Relaxed structures from a DFT study of interstitial B at the coincidence interface of tetragonal MoSi2(110) with N-terminated wurtzite AlN(000-1)

They can include metastable forms and reference structures, such as a clean host or a free molecule. Learned potentials proposed many of the starting structures, and made any amorphous part.

A periodic cell (Al36BMo27N36Si54), relaxed in r2SCAN with the first 30 atoms held:
154
Lattice="9.0347 0 0 4.4959 7.8367 0 1.1527 0.6486 26.192" pbc="T T T"
N 10.333 1.207 21.511
N 4.281 1.218 21.628
N 7.326 1.229 21.636
N 5.795 3.817 21.647
N 8.833 3.816 21.558
N 11.825 3.796 21.621
N 13.349 6.432 21.631
N 7.306 6.453 21.562
N 10.301 6.428 21.676
Al 10.304 2.911 22.219
Al 7.253 8.177 22.232
Al 4.296 2.95 22.343
Al 7.338 2.995 22.297
Al 8.756 5.531 22.294
Al 5.85 5.563 22.297
Al 11.84 5.551 22.33
Al 10.307 8.196 22.339
Al 13.354 8.193 22.272
Si 12.154 7.495 24.739
Mo 9.971 0.997 24.803
Si 7.702 2.291 24.816
Si 9.954 3.616 24.793
Mo 7.682 4.904 24.838
Si 5.426 6.222 24.814
Si 9.951 6.218 24.806
Si 7.698 7.517 24.796
Si 3.211 2.314 24.908
Si 5.39 3.575 24.898
Mo 12.213 4.898 24.947
Mo 5.437 1.001 24.951
Si 7.653 4.905 0.835
Si 12.193 7.535 0.813
Si 0.883 0.985 0.869
Si 5.412 0.988 0.872
Mo 3.151 2.298 0.947
Mo 7.673 2.302 0.878
Si 5.422 3.613 0.872
Si 9.931 3.613 0.87
Si 3.139 4.911 0.869
Mo 5.404 6.219 0.877
Mo 9.926 6.222 0.906
Si 7.666 7.525 0.872
Mo 8.806 0.34 3.135
Si 2.034 1.65 3.137
Si 6.561 1.654 3.12
Si 8.787 2.948 3.119
Si 4.277 2.95 3.14
Mo 6.542 4.261 3.139
Si 4.289 5.575 3.115
Si 8.806 5.572 3.116
Si 6.519 6.862 3.123
Si 11.039 6.866 3.115
Mo 4.291 0.342 3.153
Mo 11.057 4.259 3.15
Si 0.888 0.986 5.382
Si 5.411 0.988 5.369
Mo 3.157 2.305 5.401
Mo 7.68 2.294 5.385
Si 5.428 3.616 5.386
Si 9.937 3.611 5.367
Si 3.141 4.909 5.366
Si 7.654 4.904 5.384
Mo 5.399 6.225 5.385
Mo 9.922 6.213 5.396
Si 7.67 7.529 5.37
Si 12.188 7.531 5.38
Mo 4.293 0.341 7.62
Si 2.037 1.652 7.633
Si 6.578 1.663 7.61
Si 8.786 2.951 7.638
Mo 6.541 4.259 7.629
Mo 11.057 4.258 7.63
Si 4.294 5.566 7.637
Si 6.503 6.856 7.607
Si 11.041 6.865 7.63
Mo 8.809 0.341 7.673
Si 4.297 2.942 7.654
Si 8.785 5.576 7.652
Si 5.459 1.053 9.785
Si 9.869 3.732 9.775
Si 3.203 4.791 9.772
Si 7.625 7.463 9.781
Si 0.97 0.986 9.911
Mo 3.274 2.23 9.872
Mo 7.693 2.337 9.88
Mo 5.387 6.182 9.872
Mo 9.807 6.283 9.872
Si 12.109 7.533 9.907
Si 5.466 3.585 9.993
Si 7.613 4.931 9.979
B 4.302 0.335 11.356
Mo 10.263 2.742 11.955
Mo 11.868 5.781 11.961
Mo 8.811 0.335 12.059
Si 3.695 3.353 12.209
Si 9.44 5.173 12.247
Si 7.752 2.579 12.324
Si 5.357 5.92 12.303
Si 2.513 0.563 12.352
Si 10.58 7.951 12.375
N 4.265 2.958 13.921
N 7.289 2.938 14.005
N 8.84 5.547 13.952
N 5.818 5.564 13.98
N 7.288 8.183 14.099
N 10.301 8.168 14.123
N 10.319 2.928 14.163
N 11.83 5.563 14.165
N 13.323 8.173 14.218
Al 5.774 3.815 14.597
Al 7.34 6.417 14.629
Al 4.301 1.239 14.663
Al 7.326 1.194 14.747
Al 2.763 3.832 14.711
Al 8.824 3.81 14.678
Al 4.278 6.437 14.736
Al 10.332 6.409 14.727
Al 1.274 1.218 14.768
N 4.311 1.226 16.541
N 5.795 3.82 16.49
N 7.311 6.42 16.513
N 1.296 1.204 16.629
N 7.302 1.219 16.607
N 2.802 3.824 16.589
N 8.795 3.831 16.556
N 4.301 6.422 16.609
N 10.305 6.438 16.597
Al 4.302 2.956 17.213
Al 7.292 2.961 17.211
Al 10.32 2.959 17.198
Al 5.806 5.551 17.198
Al 8.806 5.563 17.217
Al 11.821 5.561 17.239
Al 7.31 8.168 17.187
Al 10.295 8.179 17.239
Al 13.311 8.168 17.226
N 4.306 2.951 19.089
N 7.296 2.956 19.086
N 10.323 2.961 19.064
N 5.802 5.55 19.079
N 8.813 5.567 19.083
N 11.815 5.565 19.122
N 7.313 8.169 19.053
N 10.302 8.173 19.119
N 13.303 8.167 19.094
Al 1.296 1.208 19.654
Al 4.299 1.213 19.747
Al 2.792 3.816 19.739
Al 8.817 3.822 19.702
Al 4.298 6.431 19.749
Al 7.305 6.437 19.706
Al 7.315 1.215 19.754
Al 5.799 3.82 19.757
Al 10.308 6.432 19.782

A periodic cell (Al36BMo27N36Si54), relaxed in r2SCAN with the first 30 atoms held:
154
Lattice="9.0347 0 0 4.4959 7.8367 0 1.1527 0.6486 26.192" pbc="T T T"
N 10.333 1.207 21.511
N 4.281 1.218 21.628
N 7.326 1.229 21.636
N 5.795 3.817 21.647
N 8.833 3.816 21.558
N 11.825 3.796 21.621
N 13.349 6.432 21.631
N 7.306 6.453 21.562
N 10.301 6.428 21.676
Al 10.304 2.911 22.219
Al 7.253 8.177 22.232
Al 4.296 2.95 22.343
Al 7.338 2.995 22.297
Al 8.756 5.531 22.294
Al 5.85 5.563 22.297
Al 11.84 5.551 22.33
Al 10.307 8.196 22.339
Al 13.354 8.193 22.272
Si 12.154 7.495 24.739
Mo 9.971 0.997 24.803
Si 7.702 2.291 24.816
Si 9.954 3.616 24.793
Mo 7.682 4.904 24.838
Si 5.426 6.222 24.814
Si 9.951 6.218 24.806
Si 7.698 7.517 24.796
Si 3.211 2.314 24.908
Si 5.39 3.575 24.898
Mo 12.213 4.898 24.947
Mo 5.437 1.001 24.951
Si 7.654 4.908 0.838
Si 12.196 7.539 0.817
Si 0.885 0.988 0.874
Si 5.414 0.991 0.877
Mo 7.676 2.305 0.882
Si 5.424 3.617 0.875
Si 9.933 3.617 0.875
Si 3.141 4.914 0.873
Mo 5.407 6.222 0.881
Mo 9.928 6.226 0.908
Si 7.668 7.528 0.876
Mo 3.154 2.301 0.95
Mo 8.81 0.347 3.142
Si 2.039 1.657 3.145
Si 6.565 1.659 3.128
Si 4.28 2.956 3.146
Si 8.788 2.952 3.129
Mo 6.546 4.267 3.145
Si 4.293 5.583 3.125
Si 8.81 5.58 3.123
Si 6.525 6.87 3.13
Si 11.044 6.873 3.119
Mo 4.295 0.349 3.162
Mo 11.06 4.266 3.157
Si 0.893 0.995 5.388
Si 5.418 1 5.38
Mo 3.16 2.322 5.41
Mo 7.678 2.301 5.406
Si 5.43 3.621 5.387
Si 9.941 3.619 5.374
Si 3.146 4.918 5.377
Si 7.657 4.911 5.389
Mo 5.406 6.233 5.394
Mo 9.934 6.219 5.4
Si 7.682 7.545 5.399
Si 12.192 7.541 5.393
Mo 4.284 0.358 7.623
Si 2.044 1.667 7.64
Mo 6.547 4.272 7.636
Si 4.316 5.584 7.629
Si 8.794 5.599 7.626
Si 6.529 6.881 7.638
Mo 8.819 0.347 7.674
Si 6.557 1.655 7.694
Si 4.314 2.94 7.678
Si 8.791 2.951 7.652
Mo 11.065 4.266 7.656
Si 11.032 6.899 7.651
Si 3.237 4.844 9.738
Si 9.881 3.77 9.817
Si 7.656 4.848 9.822
Mo 9.915 6.27 9.832
Si 7.688 7.63 9.789
Si 0.952 1.012 9.901
Mo 3.208 2.288 9.922
Mo 7.702 2.35 9.89
Mo 5.435 6.207 9.885
Si 12.128 7.555 9.882
Si 5.459 3.584 10.046
Si 5.404 1.063 10.258
B 7.635 6.306 11.33
Mo 11.773 5.765 11.929
Mo 8.82 0.317 12.048
Mo 10.26 2.747 11.955
Si 3.752 3.427 12.2
Si 7.806 2.615 12.338
Si 9.203 5.214 12.289
Si 5.292 5.86 12.316
Si 6.813 8.048 12.261
Si 10.76 8.09 12.302
N 4.247 2.966 13.915
N 7.294 2.936 14.016
N 5.777 5.541 13.995
N 7.286 8.131 13.994
N 10.285 8.176 14.034
N 10.321 2.909 14.143
N 8.834 5.516 14.052
N 11.795 5.567 14.14
N 13.31 8.155 14.223
Al 4.272 1.226 14.591
Al 5.767 3.794 14.608
Al 7.314 6.386 14.638
Al 1.282 1.19 14.724
Al 7.314 1.186 14.731
Al 2.747 3.836 14.698
Al 8.833 3.781 14.717
Al 4.245 6.423 14.743
Al 10.314 6.426 14.715
N 4.295 1.212 16.491
N 5.789 3.807 16.497
N 7.293 6.411 16.517
N 1.296 1.19 16.597
N 7.288 1.209 16.593
N 2.79 3.82 16.579
N 8.793 3.81 16.581
N 4.285 6.408 16.61
N 10.297 6.44 16.588
Al 4.289 2.941 17.194
Al 7.283 2.947 17.217
Al 10.32 2.94 17.197
Al 5.792 5.539 17.203
Al 8.799 5.556 17.21
Al 11.805 5.555 17.239
Al 7.304 8.158 17.177
Al 10.28 8.176 17.228
Al 13.305 8.16 17.21
N 7.309 8.165 19.045
N 4.3 2.942 19.076
N 7.291 2.948 19.09
N 10.322 2.951 19.062
N 5.795 5.544 19.081
N 8.809 5.562 19.079
N 11.808 5.559 19.122
N 10.295 8.17 19.112
N 13.299 8.163 19.083
Al 1.292 1.2 19.654
Al 4.294 1.209 19.746
Al 2.789 3.81 19.737
Al 8.814 3.816 19.698
Al 4.292 6.427 19.747
Al 7.301 6.432 19.703
Al 7.311 1.209 19.753
Al 5.792 3.813 19.755
Al 10.302 6.429 19.781

A periodic cell (Al36BMo27N36Si54), relaxed in r2SCAN with the first 30 atoms held:
154
Lattice="9.0347 0 0 4.4959 7.8367 0 1.1527 0.6486 26.192" pbc="T T T"
N 10.333 1.207 21.511
N 4.281 1.218 21.628
N 7.326 1.229 21.636
N 5.795 3.817 21.647
N 8.833 3.816 21.558
N 11.825 3.796 21.621
N 13.349 6.432 21.631
N 7.306 6.453 21.562
N 10.301 6.428 21.676
Al 10.304 2.911 22.219
Al 7.253 8.177 22.232
Al 4.296 2.95 22.343
Al 7.338 2.995 22.297
Al 8.756 5.531 22.294
Al 5.85 5.563 22.297
Al 11.84 5.551 22.33
Al 10.307 8.196 22.339
Al 13.354 8.193 22.272
Si 12.154 7.495 24.739
Mo 9.971 0.997 24.803
Si 7.702 2.291 24.816
Si 9.954 3.616 24.793
Mo 7.682 4.904 24.838
Si 5.426 6.222 24.814
Si 9.951 6.218 24.806
Si 7.698 7.517 24.796
Si 3.211 2.314 24.908
Si 5.39 3.575 24.898
Mo 12.213 4.898 24.947
Mo 5.437 1.001 24.951
Si 7.65 4.902 0.837
Si 12.192 7.532 0.817
Si 0.88 0.981 0.872
Si 5.41 0.985 0.876
Mo 7.671 2.298 0.883
Si 5.42 3.61 0.875
Si 9.93 3.61 0.873
Si 3.137 4.907 0.874
Mo 5.402 6.216 0.882
Mo 9.923 6.219 0.91
Si 7.664 7.522 0.876
Mo 3.15 2.295 0.95
Mo 8.802 0.333 3.142
Si 2.029 1.644 3.142
Si 6.555 1.647 3.126
Si 4.273 2.942 3.146
Si 8.782 2.94 3.128
Mo 6.537 4.256 3.146
Si 4.287 5.571 3.124
Si 8.803 5.566 3.121
Si 6.514 6.857 3.13
Si 11.034 6.86 3.121
Mo 4.287 0.336 3.163
Mo 11.053 4.253 3.158
Si 0.883 0.977 5.394
Si 5.398 0.973 5.398
Mo 3.145 2.299 5.407
Mo 7.672 2.286 5.396
Si 5.424 3.609 5.389
Si 9.932 3.602 5.377
Si 3.137 4.9 5.372
Si 7.651 4.9 5.382
Mo 5.4 6.217 5.407
Mo 9.918 6.198 5.406
Si 7.662 7.519 5.38
Si 12.183 7.523 5.384
Mo 4.296 0.326 7.631
Si 6.553 1.638 7.641
Si 4.286 2.918 7.631
Si 8.764 2.934 7.631
Mo 6.535 4.245 7.636
Si 4.287 5.566 7.647
Si 11.035 6.851 7.634
Mo 8.798 0.337 7.675
Si 2.046 1.622 7.658
Mo 11.05 4.249 7.658
Si 8.769 5.577 7.669
Si 6.521 6.865 7.687
Si 9.836 3.681 9.747
Si 5.401 0.88 9.79
Si 5.429 3.669 9.82
Si 3.196 4.751 9.812
Si 0.943 0.964 9.888
Mo 3.166 2.245 9.855
Mo 7.647 2.313 9.9
Mo 5.378 6.167 9.875
Mo 9.867 6.225 9.905
Si 12.125 7.501 9.895
Si 7.623 4.935 10.016
Si 7.68 7.448 10.22
B 5.47 2.205 11.327
Mo 10.344 2.758 11.927
Mo 11.878 5.776 11.957
Mo 8.799 0.349 12.051
Si 9.409 5.127 12.229
Si 2.326 0.41 12.27
Si 6.263 0.452 12.285
Si 7.813 2.623 12.346
Si 3.926 3.325 12.26
Si 5.304 5.876 12.308
N 8.862 5.554 13.94
N 5.808 0.384 14.023
N 4.269 3.001 14.021
N 7.328 2.973 14.022
N 5.819 5.571 13.985
N 7.313 8.179 14.003
N 10.353 2.943 14.14
N 11.829 5.59 14.142
N 13.334 8.187 14.226
Al 4.298 1.254 14.637
Al 5.804 3.832 14.635
Al 7.353 6.422 14.599
Al 1.302 1.227 14.73
Al 7.339 1.218 14.737
Al 8.864 3.827 14.693
Al 2.768 3.868 14.728
Al 4.282 6.451 14.735
Al 10.337 6.461 14.675
N 4.315 1.23 16.52
N 5.813 3.832 16.515
N 7.32 6.433 16.491
N 1.313 1.214 16.603
N 7.306 1.232 16.596
N 2.804 3.844 16.6
N 8.813 3.841 16.562
N 4.308 6.431 16.606
N 10.313 6.464 16.56
Al 4.308 2.965 17.205
Al 7.308 2.971 17.217
Al 10.334 2.964 17.201
Al 5.816 5.566 17.199
Al 8.819 5.582 17.201
Al 11.821 5.582 17.235
Al 7.319 8.175 17.178
Al 10.299 8.193 17.232
Al 13.323 8.18 17.21
N 7.317 8.174 19.046
N 4.31 2.955 19.084
N 7.304 2.961 19.089
N 10.328 2.964 19.065
N 5.807 5.559 19.079
N 8.82 5.575 19.072
N 11.817 5.575 19.119
N 10.306 8.18 19.113
N 13.309 8.175 19.083
Al 1.3 1.211 19.655
Al 4.302 1.219 19.746
Al 2.797 3.823 19.736
Al 8.823 3.83 19.7
Al 4.301 6.439 19.746
Al 7.311 6.443 19.704
Al 7.321 1.22 19.753
Al 5.803 3.826 19.755
Al 10.311 6.44 19.782

A periodic cell (Al36BMo27N36Si54), relaxed in r2SCAN with the first 30 atoms held:
154
Lattice="9.0347 0 0 4.4959 7.8367 0 1.1527 0.6486 26.192" pbc="T T T"
N 10.333 1.207 21.511
N 4.281 1.218 21.628
N 7.326 1.229 21.636
N 5.795 3.817 21.647
N 8.833 3.816 21.558
N 11.825 3.796 21.621
N 13.349 6.432 21.631
N 7.306 6.453 21.562
N 10.301 6.428 21.676
Al 10.304 2.911 22.219
Al 7.253 8.177 22.232
Al 4.296 2.95 22.343
Al 7.338 2.995 22.297
Al 8.756 5.531 22.294
Al 5.85 5.563 22.297
Al 11.84 5.551 22.33
Al 10.307 8.196 22.339
Al 13.354 8.193 22.272
Si 12.154 7.495 24.739
Mo 9.971 0.997 24.803
Si 7.702 2.291 24.816
Si 9.954 3.616 24.793
Mo 7.682 4.904 24.838
Si 5.426 6.222 24.814
Si 9.951 6.218 24.806
Si 7.698 7.517 24.796
Si 3.211 2.314 24.908
Si 5.39 3.575 24.898
Mo 12.213 4.898 24.947
Mo 5.437 1.001 24.951
Si 7.652 4.905 0.84
Si 12.193 7.536 0.819
Si 0.882 0.985 0.875
Si 5.41 0.988 0.88
Mo 7.672 2.301 0.885
Si 5.421 3.613 0.878
Si 9.931 3.614 0.876
Si 3.138 4.911 0.876
Mo 5.404 6.22 0.884
Mo 9.925 6.223 0.911
Si 7.666 7.526 0.88
Mo 3.151 2.298 0.952
Mo 8.805 0.341 3.146
Si 2.032 1.65 3.145
Si 6.557 1.652 3.134
Si 8.784 2.947 3.132
Mo 6.54 4.262 3.149
Si 4.29 5.577 3.129
Si 8.806 5.574 3.126
Si 6.521 6.865 3.138
Si 11.039 6.868 3.123
Mo 4.29 0.343 3.17
Si 4.275 2.949 3.15
Mo 11.055 4.26 3.16
Si 0.887 0.986 5.395
Si 5.403 0.984 5.411
Mo 3.148 2.307 5.41
Mo 7.67 2.296 5.407
Si 5.423 3.614 5.391
Si 9.933 3.61 5.379
Si 3.141 4.911 5.378
Si 7.655 4.909 5.387
Mo 5.405 6.224 5.406
Mo 9.927 6.213 5.406
Si 7.674 7.535 5.415
Si 12.184 7.533 5.394
Si 4.28 2.918 7.629
Si 8.779 2.945 7.644
Mo 6.538 4.26 7.638
Si 4.296 5.576 7.644
Si 8.796 5.598 7.63
Mo 4.286 0.341 7.674
Mo 8.805 0.342 7.662
Si 2.038 1.64 7.659
Si 6.55 1.641 7.689
Mo 11.056 4.258 7.657
Si 6.523 6.879 7.685
Si 11.034 6.88 7.657
Si 5.386 3.522 9.826
Si 9.855 3.73 9.784
Si 3.216 4.795 9.782
Si 7.689 4.994 9.842
Si 0.917 0.975 9.886
Mo 3.179 2.256 9.918
Mo 7.69 2.366 9.873
Mo 5.385 6.16 9.872
Mo 9.894 6.26 9.902
Si 12.145 7.553 9.886
Si 7.689 7.492 10.095
Si 5.389 1.024 10.152
B 6.54 4.219 11.352
Mo 10.247 2.747 11.949
Mo 11.89 5.793 11.946
Mo 8.806 0.345 12.059
Si 6.277 0.31 12.249
Si 2.306 0.373 12.208
Si 3.777 3.392 12.192
Si 9.365 5.135 12.225
Si 5.332 5.545 12.348
Si 7.756 2.882 12.372
N 4.271 2.976 13.922
N 7.307 8.151 13.949
N 5.8 0.362 13.991
N 8.845 5.538 13.951
N 10.338 2.928 14.144
N 7.33 2.954 14.097
N 5.776 5.554 14.065
N 11.819 5.585 14.138
N 13.324 8.168 14.204
Al 4.287 1.236 14.582
Al 7.331 6.404 14.6
Al 1.298 1.204 14.706
Al 7.33 1.198 14.725
Al 2.77 3.849 14.694
Al 5.788 3.801 14.653
Al 8.863 3.816 14.728
Al 10.322 6.446 14.672
Al 4.263 6.443 14.752
N 4.307 1.22 16.483
N 5.797 3.813 16.529
N 7.312 6.423 16.493
N 1.307 1.199 16.585
N 7.3 1.214 16.59
N 2.804 3.83 16.576
N 8.812 3.832 16.586
N 4.295 6.425 16.617
N 10.303 6.451 16.557
Al 4.297 2.947 17.201
Al 10.335 2.949 17.193
Al 7.3 2.954 17.216
Al 5.806 5.554 17.197
Al 8.811 5.575 17.207
Al 11.812 5.568 17.23
Al 7.314 8.166 17.166
Al 10.29 8.183 17.219
Al 13.316 8.172 17.211
N 7.315 8.169 19.038
N 4.303 2.946 19.082
N 7.301 2.953 19.09
N 10.329 2.956 19.06
N 5.803 5.552 19.079
N 8.816 5.571 19.077
N 11.812 5.566 19.116
N 10.301 8.175 19.106
N 13.306 8.171 19.084
Al 1.299 1.206 19.654
Al 4.299 1.211 19.744
Al 2.793 3.816 19.736
Al 8.821 3.823 19.696
Al 4.297 6.433 19.743
Al 7.307 6.438 19.703
Al 7.317 1.214 19.751
Al 5.799 3.819 19.751
Al 10.308 6.435 19.78

A periodic cell (Al36BMo27N36Si54), relaxed in r2SCAN with the first 30 atoms held:
154
Lattice="9.0347 0 0 4.4959 7.8367 0 1.1527 0.6486 26.192" pbc="T T T"
N 10.333 1.207 21.511
N 4.281 1.218 21.628
N 7.326 1.229 21.636
N 5.795 3.817 21.647
N 8.833 3.816 21.558
N 11.825 3.796 21.621
N 13.349 6.432 21.631
N 7.306 6.453 21.562
N 10.301 6.428 21.676
Al 10.304 2.911 22.219
Al 7.253 8.177 22.232
Al 4.296 2.95 22.343
Al 7.338 2.995 22.297
Al 8.756 5.531 22.294
Al 5.85 5.563 22.297
Al 11.84 5.551 22.33
Al 10.307 8.196 22.339
Al 13.354 8.193 22.272
Si 12.154 7.495 24.739
Mo 9.971 0.997 24.803
Si 7.702 2.291 24.816
Si 9.954 3.616 24.793
Mo 7.682 4.904 24.838
Si 5.426 6.222 24.814
Si 9.951 6.218 24.806
Si 7.698 7.517 24.796
Si 3.211 2.314 24.908
Si 5.39 3.575 24.898
Mo 12.213 4.898 24.947
Mo 5.437 1.001 24.951
Si 7.648 4.9 0.837
Si 12.189 7.53 0.816
Si 0.878 0.979 0.873
Si 5.407 0.982 0.878
Mo 7.668 2.296 0.884
Si 5.418 3.608 0.875
Si 9.926 3.608 0.871
Si 3.135 4.907 0.872
Mo 5.4 6.214 0.884
Mo 9.921 6.216 0.912
Si 7.662 7.52 0.876
Mo 3.147 2.293 0.952
Mo 8.797 0.33 3.145
Si 2.027 1.639 3.143
Si 6.548 1.641 3.128
Si 4.269 2.938 3.144
Si 8.772 2.935 3.126
Mo 6.532 4.252 3.148
Si 4.284 5.569 3.12
Si 8.797 5.564 3.122
Si 6.514 6.855 3.134
Si 11.03 6.857 3.121
Mo 4.282 0.331 3.169
Mo 11.047 4.249 3.156
Si 0.873 0.969 5.386
Si 5.391 0.967 5.41
Mo 3.144 2.291 5.411
Mo 7.652 2.278 5.402
Si 5.411 3.596 5.382
Si 9.922 3.593 5.358
Si 3.135 4.897 5.356
Si 7.636 4.892 5.388
Mo 5.394 6.211 5.405
Mo 9.912 6.194 5.41
Si 7.669 7.519 5.415
Si 12.17 7.518 5.389
Si 2.037 1.616 7.628
Si 8.746 2.925 7.599
Mo 6.523 4.238 7.649
Mo 11.06 4.228 7.612
Si 4.273 5.554 7.618
Si 8.776 5.561 7.64
Mo 4.268 0.324 7.685
Mo 8.784 0.333 7.671
Si 6.529 1.625 7.702
Si 4.287 2.899 7.667
Si 6.498 6.866 7.673
Si 11.012 6.857 7.66
Si 9.976 3.541 9.626
Si 3.185 4.797 9.754
Si 7.498 5.052 9.807
Mo 9.854 6.163 9.847
Si 0.929 0.934 9.87
Mo 7.715 2.332 9.905
Mo 5.318 6.162 9.864
Si 12.078 7.523 9.889
Mo 3.192 2.247 9.961
Si 5.425 3.545 9.964
Si 7.688 7.486 10.08
Si 5.408 0.981 10.266
B 8.667 4.117 11.086
Mo 10.275 2.891 11.984
Mo 11.851 5.77 11.962
Mo 8.848 0.335 12.058
Si 2.333 0.552 12.193
Si 3.733 3.4 12.219
Si 5.29 5.858 12.281
Si 10.805 8.047 12.332
Si 7.808 2.501 12.358
Si 9.5 5.378 12.365
N 2.846 0.376 13.937
N 4.289 2.996 13.923
N 7.332 2.963 14.006
N 5.835 5.575 13.959
N 8.865 5.589 14.009
N 5.841 0.37 14.066
N 8.87 0.353 14.228
N 10.343 2.98 14.16
N 11.843 5.598 14.176
Al 4.325 1.262 14.602
Al 5.808 3.834 14.596
Al 7.338 6.468 14.589
Al 1.326 1.245 14.711
Al 7.364 1.213 14.747
Al 8.844 3.839 14.711
Al 2.792 3.869 14.72
Al 4.305 6.454 14.732
Al 10.367 6.47 14.751
N 4.328 1.24 16.497
N 5.818 3.837 16.487
N 7.323 6.452 16.481
N 1.328 1.225 16.587
N 7.321 1.238 16.602
N 2.821 3.846 16.592
N 8.813 3.851 16.571
N 4.32 6.438 16.604
N 10.325 6.466 16.606
Al 4.321 2.968 17.2
Al 7.309 2.977 17.217
Al 10.343 2.973 17.195
Al 5.826 5.57 17.191
Al 8.817 5.592 17.212
Al 11.84 5.582 17.246
Al 7.331 8.19 17.174
Al 10.31 8.206 17.239
Al 13.341 8.187 17.209
N 7.324 8.18 19.041
N 4.316 2.958 19.078
N 7.306 2.965 19.087
N 10.334 2.969 19.059
N 5.814 5.56 19.072
N 8.821 5.58 19.077
N 11.825 5.575 19.124
N 10.311 8.187 19.116
N 13.317 8.179 19.08
Al 1.307 1.216 19.656
Al 4.307 1.223 19.749
Al 2.802 3.824 19.739
Al 8.827 3.833 19.701
Al 4.309 6.442 19.748
Al 7.314 6.448 19.706
Al 7.328 1.224 19.754
Al 5.807 3.829 19.757
Al 10.316 6.444 19.783

A periodic cell (Al36BMo27N36Si54), relaxed in r2SCAN with the first 30 atoms held:
154
Lattice="9.0347 0 0 4.4959 7.8367 0 1.1527 0.6486 26.192" pbc="T T T"
N 10.333 1.207 21.511
N 4.281 1.218 21.628
N 7.326 1.229 21.636
N 5.795 3.817 21.647
N 8.833 3.816 21.558
N 11.825 3.796 21.621
N 13.349 6.432 21.631
N 7.306 6.453 21.562
N 10.301 6.428 21.676
Al 10.304 2.911 22.219
Al 7.253 8.177 22.232
Al 4.296 2.95 22.343
Al 7.338 2.995 22.297
Al 8.756 5.531 22.294
Al 5.85 5.563 22.297
Al 11.84 5.551 22.33
Al 10.307 8.196 22.339
Al 13.354 8.193 22.272
Si 12.154 7.495 24.739
Mo 9.971 0.997 24.803
Si 7.702 2.291 24.816
Si 9.954 3.616 24.793
Mo 7.682 4.904 24.838
Si 5.426 6.222 24.814
Si 9.951 6.218 24.806
Si 7.698 7.517 24.796
Si 3.211 2.314 24.908
Si 5.39 3.575 24.898
Mo 12.213 4.898 24.947
Mo 5.437 1.001 24.951
Si 7.65 4.897 0.84
Si 12.191 7.528 0.818
Si 0.88 0.976 0.875
Si 5.409 0.979 0.88
Mo 7.67 2.293 0.887
Si 5.42 3.605 0.878
Si 9.928 3.605 0.874
Si 3.137 4.904 0.876
Mo 5.402 6.211 0.886
Mo 9.922 6.214 0.914
Si 7.664 7.518 0.879
Mo 3.149 2.291 0.954
Mo 8.8 0.324 3.149
Si 2.03 1.634 3.145
Si 6.553 1.635 3.134
Si 8.778 2.93 3.131
Si 4.288 5.562 3.127
Si 8.8 5.558 3.127
Si 6.518 6.849 3.139
Si 11.033 6.852 3.127
Mo 4.285 0.327 3.172
Si 4.274 2.934 3.151
Mo 6.537 4.245 3.154
Mo 11.052 4.244 3.162
Si 0.883 0.96 5.391
Si 5.394 0.96 5.417
Mo 3.146 2.286 5.416
Mo 7.664 2.271 5.412
Si 5.422 3.592 5.4
Si 9.926 3.589 5.371
Si 3.138 4.89 5.369
Si 7.646 4.885 5.394
Mo 5.402 6.201 5.409
Mo 9.916 6.189 5.413
Si 7.67 7.511 5.416
Si 12.18 7.508 5.393
Si 2.036 1.609 7.645
Si 8.768 2.915 7.622
Mo 11.044 4.238 7.633
Si 4.29 5.541 7.634
Si 11.024 6.848 7.647
Mo 4.286 0.303 7.685
Mo 8.802 0.301 7.674
Si 6.548 1.608 7.688
Si 4.281 2.897 7.657
Mo 6.524 4.23 7.667
Si 8.773 5.567 7.668
Si 6.519 6.841 7.689
Si 9.839 3.687 9.723
Si 3.141 4.772 9.749
Si 0.927 0.961 9.877
Mo 3.133 2.229 9.853
Mo 7.719 2.32 9.886
Si 5.48 3.432 9.9
Si 7.635 4.917 9.94
Mo 5.35 6.168 9.897
Mo 9.875 6.209 9.929
Si 12.108 7.53 9.88
Si 5.361 0.991 10.147
Si 7.66 7.449 10.134
B 4.676 4.602 11.306
Mo 10.342 2.801 11.929
Mo 11.938 5.742 11.973
Mo 8.774 0.409 12.061
Si 2.335 0.495 12.234
Si 9.435 5.18 12.249
Si 10.76 8.054 12.243
Si 7.856 2.729 12.302
Si 3.729 3.207 12.268
Si 5.413 6.169 12.375
N 2.821 0.374 13.982
N 5.803 0.364 13.995
N 4.291 2.985 13.959
N 7.317 3.008 13.984
N 5.836 5.641 14.005
N 8.871 5.573 13.954
N 8.828 0.386 14.226
N 10.351 2.969 14.154
N 11.863 5.59 14.153
Al 4.314 1.249 14.623
Al 5.802 3.875 14.585
Al 7.379 6.464 14.618
Al 7.318 1.249 14.692
Al 1.302 1.25 14.725
Al 8.856 3.842 14.692
Al 2.783 3.867 14.725
Al 10.359 6.457 14.685
Al 4.284 6.489 14.759
N 4.321 1.242 16.506
N 5.809 3.854 16.48
N 7.331 6.454 16.5
N 1.316 1.227 16.597
N 7.299 1.25 16.568
N 2.815 3.851 16.594
N 8.812 3.855 16.56
N 4.31 6.452 16.616
N 10.323 6.47 16.564
Al 4.319 2.976 17.198
Al 7.301 2.986 17.201
Al 10.336 2.977 17.195
Al 5.822 5.581 17.194
Al 8.826 5.593 17.206
Al 11.829 5.59 17.24
Al 7.323 8.194 17.181
Al 10.306 8.204 17.225
Al 13.318 8.205 17.204
N 7.319 8.184 19.046
N 4.314 2.962 19.077
N 7.303 2.969 19.077
N 10.331 2.972 19.059
N 5.81 5.566 19.074
N 8.822 5.582 19.074
N 11.82 5.579 19.12
N 10.308 8.187 19.107
N 13.307 8.186 19.078
Al 1.301 1.22 19.655
Al 4.306 1.226 19.747
Al 2.799 3.827 19.737
Al 8.823 3.835 19.698
Al 4.304 6.448 19.745
Al 7.313 6.45 19.705
Al 7.321 1.229 19.752
Al 5.805 3.833 19.754
Al 10.314 6.447 19.783
